| formula | symmetry | method | result |
|---|---|---|---|
| Mg2InSbO6 | No. 146 | r2SCAN meta-GGA | bulk over shear modulus 1.90; longitudinal sound speed 7.09 km/s; transverse sound speed 3.94 km/s; mean sound speed 4.39 km/s; Debye temperature 584 K; minimum lattice thermal conductivity 1.7 W/(m K) |
| C15H13ClN2O2S | No. 2 | r2SCAN+rVV10 | nearest neighbours (C–Cl) 1.73 Å |